Calculated properties

1. P interstitial in a-Ru50Ti50, inserted into the largest voids, then relaxed, average over sites: r2SCAN meta-GGA (remark: not checked against measurements; a learned potential made the glass; the glass settled further at some sites) incorporation energy with respect to bulk P -2.10 eV, solution energy at the saddle point of the lowest-barrier hop, relative to bulk P -1.11 eV
2. RuAl in Pm-3m, Ga migration by the vacancy mechanism, on Al's site, paired with a vacancy of Al: r2SCAN meta-GGA (remark: this method missed its lab check; a structure wasn't relaxed in its final electronic state; an upper bound; the vacancy wasn't relaxed in its final electronic state) activation energy for diffusion with a frozen-in vacancy concentration 3.26 eV